compound; space group; system; method; remark; result
the reaction IrCp(CO)2* → Ir(CO)2* + (Cp)* on Ir(111) precovered with 5.6 NH per nm²; -; 1.61 nm² cell; harmonic transition-state theory on r2SCAN+rVV10//rev-vdW-DF2; "the same calculation in rev-vdW-DF2 missed its lab check on clean surfaces' barriers; the layer rearranges into a lower form than its reference; the layer has a lower arrangement that the search missed; the barrier may be too high, as the path starts above the reactants' lowest state; counts from the reactant's rearranged layer; the top may be too high, as its layer is in a higher form than the reactant's; the search may have missed a lower arrangement of the layer; no saddle was found on the path; may be too fast, as any rise to the separated fragments isn't counted"; "lg(k_fwd/s⁻¹) at 200 °C -16.0; lg(k_fwd/s⁻¹) at 300 °C -10.5; lg(k_fwd/s⁻¹) at 400 °C -6.7"
monoclinic HfO2; -; C at the O position adjacent to Ta at the Hf position, charge +2, spin 1/2, on the O site with 3 Hf at a mean 2.08 Å, about C1 symmetry, nucleus: Hf with 7 O at 2.03 to 2.24 Å, 3.11 Å from the atom with the most spin; PBEsol on HSE06 geometries; "hardly checked against measurements for such a metal; the isotropic part lacks core polarization"; "A_iso(¹⁷⁷Hf) 30.7 MHz; ¹⁷⁷Hf anisotropic hyperfine parameter b (A∥ = a + 2b) 2.21 MHz"
(11-20) surface of α (corundum, R-3c) Ga2O3; -; with water at a chemical potential of -1.5 eV from a free molecule's energy at 0 K, lowest termination found; r2SCAN+rVV10; this method missed its lab check; surface energy 1.65 J/m2
HCOOH* → HCOO* + H* on Ru(0001) at a MeCp precoverage of 1.9 nm⁻²; -; 1.59 nm² cell; optB88-vdW//rev-vdW-DF2; the same calculation in rev-vdW-DF2 missed its lab check on clean surfaces' barriers; "ETS − EIS, with the adsorbed reactant as initial state 0.23 eV; activation energy of the reverse reaction from the separately adsorbed products 1.60 eV"
monoclinic O2Zr; No. 14; Cl at the O position adjacent to Ge at the Zr position, charge -1, on the O site with 3 Zr at 2.05 to 2.16 Å, atom: Cl with 4 Zr at 2.40 to 3.24 Å, 1 Ge at 2.49 Å and 6 O at 2.74 to 2.97 Å, part of the defect; PBEsol ΔSCF on r2SCAN geometries; such values missed their lab check, which had only other elements; Cl 2p XPS chemical shift vs. Cl on the O site (q = +1) -0.93 eV
H/Si(111) at 1 ML on top Si sites with 7.8 H atoms per nm² swapped for F; -; one impact of a neutral 50 eV Ar atom, incident along the normal, aimed at a point 0.1 Å from the highest Si atom, on a line that passes 0.10 Å from F 1.6 Å above the top and 0.10 Å from Si at the top, slab at 0 K, depths below the host's highest atom, negative above it; r2SCAN molecular dynamics; one trajectory, not a mean; "distance from the impinging particle to its closest neighbor after 44.5 fs of simulation time 3.23 Å; distance from the impinging particle to its closest neighbor after 69.6 fs of simulation time 2.70 Å; distance from the impinging particle to its closest neighbor after 99.3 fs of simulation time 2.46 Å; distance from the impinging particle to its closest neighbor after 136.9 fs of simulation time 2.80 Å; distance from the impinging particle to its closest neighbor after 206.4 fs of simulation time 3.10 Å; distance from the impinging particle to its closest neighbor after 241 fs of simulation time 3.33 Å"
amorphous La2Hf2O7; -; reaction Hf-O + HF → Hf-F + H-O of one molecule with one Hf-O bond, at one 2.03 Å bond picked for a low transition state, with the attacked Hf bonded to 6 O, and the leaving O to 1 Hf and 3 La at angles of 87°, 95° and 96° to the bond; r2SCAN+rVV10; a learned potential made the glass; calculated Eg (Γ point, unreacted cell without the molecule) 4.23 eV
amorphous Al2O3 with 7.2 OH groups/nm²; -; "C atom (bonded to H, O and 2 C; one of 4 alike) of intact adsorbed Ti(OiPr)4, coverage 0.45 per nm²"; r2SCAN+rVV10; "one small patch, and a learned potential made the glass; the surface is metastable, as it has a lower form; a bond of the surface opens"; "d_C-H 1.10 Å; d_C-O 1.44 Å; d(C–C) 1.52 Å; z coordinate relative to the highest non-hydrogen atom of the slab without adsorbate 0.5 Å"
AlAs; No. 216; substitutional Mn on the Al site at the Al-core 90° Shockley partial, Burgers vector 1/6⟨112⟩, line along ⟨110⟩, glide plane (111), core structure: glide set, with the double-period reconstruction, one defect per 16.1 Å of line; HSE06 on r2SCAN geometries; the same calculation in r2SCAN missed its lab check in Si; dislocation binding energy of the defect with charge 0, positive if attractive 1.07 eV
As vacancy with extra N near the Ga-terminated GaAs(001)/Al2O3 interface; -; 1.7 Å into the GaAs from interface 1, the upper cation-terminated (001) face of GaAs against Al2O3; HISS; "one site in one model; the defect moves or rebonds away from this site; not checked against measurements"; binding energy relative to an isolated N atom with the Fermi level at the conduction band minimum of GaAs (positive = bound) 4.54 eV
H-terminated diamond(111), with one H on each top C atom; -; ordered monolayer of the alkene C8H8 (C-H* + R-CH=CH2 → C-CH2CH2R*, R = phenyl), 3.65 molecules per nm², 1 per cell; rev-vdW-DF2; this kind of calculation missed its lab check; d_SAM (top uncoated-surface atom to top adsorbate atom, excl. H) 6.5 Å
a-SiO2 with 4.1 F atoms/nm²; -; etch step (*O)3SiF + CF4(g) → (*O)2SiF2 + *OCF3 (CF4 breaking the Si-O back bond), at the Si that starts bonded to F at 1.56, O at 1.61, O at 1.62 and O at 1.64 Å, whose 1.64 Å bond breaks, 1.45 nm² cell; transition-state theory on RPBE//r2SCAN+rVV10; "r2SCAN+rVV10 missed its lab check on barriers; one patch of a glass that a learned potential made; one site of one small amorphous model; the surface is metastable, as it has a lower form"; "log10 reaction rate (s⁻¹ per free site, from gas, 1 Torr, 25 °C) -63.8; log10 reaction rate (s⁻¹ per free site, from gas, 1 Torr, 250 °C) -35.5; log10 reaction rate (s⁻¹ per free site, from gas, 1 Torr, 600 °C) -20.3"